DFT results

Mn_i in amorphous HfO2 (ground-state site in each structural model, averaged over models) was studied in PBEsol on r2SCAN geometries (remark: not checked against measurements; a learned potential made the glass; this method may prefer other sites), where its E(4+/3+) - E_VBM equals 0.77 eV and its E(3+/2+) - E_VBM equals 1.61 eV.

Within HSE, the F-decorated V_As near the interface between Al2O3 and cation-terminated In0.5Ga0.5As(001) (2.0 Å below interface 1 on the In0.5Ga0.5As side, top Al2O3/cation-terminated In0.5Ga0.5As(001) interface) (remark: one site in one model; includes a wider rearrangement of the stack; not checked against measurements) is found to have a dissociation energy for release of a free F atom, defect charge q = 0 in both initial and final states of 4.72 eV, a dissociation energy for release of a free F atom, defect charge q = -1 in both initial and final states of 3.84 eV, a dissociation energy for release of a free F atom, defect charge q = -2 in both initial and final states of 4.84 eV, a F BE w.r.t. isolated atom (Fermi level at In0.5Ga0.5As VB maximum, positive = bound) of 4.38 eV, an E_bind(F) (isolated-atom reference, exothermic positive, EF at midgap of In0.5Ga0.5As) of 4.27 eV and a binding energy relative to an isolated F atom with the Fermi level at the conduction band minimum of In0.5Ga0.5As (positive = bound) of 4.53 eV.

An O atom (bonded to 2 In and 2 Zn; 3.18 Å from the defect) at an O vacancy holding one H (charge +1; as H on metal; the missing O was bonded to 2 In and 2 Zn; nearest metals Zn at 1.7 Å, In at 2.2 Å, In at 2.5 Å, Zn at 2.7 Å and Ga at 3.2 Å) in amorphous In-Ga-Zn oxide (In:Ga:Zn = 1:1:2) was studied in LAK on r2SCAN geometries (remark: such values missed their lab check; a learned potential made the glass), where its C_Q(¹⁷O) equals 1.97 MHz.

Within LAK on r2SCAN geometries, an In atom (bonded to 6 O at 2.05 to 2.30 Å) in amorphous In-Ga mixed oxide with a molar In-to-Ga ratio of 1:2 (defect-free, melt-quenched sample 6) (remark: such values missed their lab check, which had only other elements; a learned potential made the glass) is found to have a quadrupole coupling constant C_Q of ¹¹⁵In of -199 MHz.

A Si dopant on an Y site complexed with a Ca dopant on an Y site in cubic Y2O3 (charge -1, spin 1/2, on the Y site with 6 O at a mean 2.28 Å and the Y site with 6 O at a mean 2.28 Å, about C1 symmetry, nucleus: Ca with 6 O at 2.27 to 2.71 Å, part of the defect, 6.62 Å from the atom with the most spin) was studied in HSE (remark: this charge is never the stable one; the isotropic part lacks core polarization), where its Ca-43 hyperfine principal value with the smallest modulus equals -0.35 MHz, its intermediate-magnitude principal value of the ⁴³Ca hyperfine tensor equals -0.36 MHz and its ⁴³Ca principal hyperfine constant A3 (largest in magnitude) equals -0.41 MHz.

Sb3 adsorbed on single-layer 1T-HfS2 (most stable configuration found, no reaction with the surface) was studied in r2SCAN+rVV10 (remark: this method missed its lab check), where its energy gain per atom on clustering of isolated adatoms (positive if clustering is favourable) equals 1.57 eV, its adatom detachment energy (one atom, final state an isolated adatom) equals 2.52 eV and its E_bind per atom, free-atom reference (positive = stable) equals 2.05 eV.

Within HSE, a Ta dopant on a Zr site complexed with a Hf dopant on a Zr site in m-ZrO2 (charge 0, spin 1/2, about C1 symmetry, nucleus: Zr with 7 O at 2.05 to 2.29 Å, 3.44 Å from the atom with the most spin) (remark: hardly checked against measurements for such a metal; the isotropic part is numerically unsure by about 3 MHz; the isotropic part lacks core polarization) is found to have a ⁹¹Zr Fermi contact term A_iso of -13.0 MHz.

The recoil ejection of N from the surface of clean Ru(0001) surface after addition of 1.3 N/nm² (nitrogen at the very top of the slab, attached through 3 N–Ru bonds, recoiling perpendicularly outward, 0 K, 0.76 nm² cell) was studied in r²SCAN (remark: this method missed its lab check on differences between elements' cohesive energies), where its neutral N removal energy at frozen geometry equals 6.24 eV.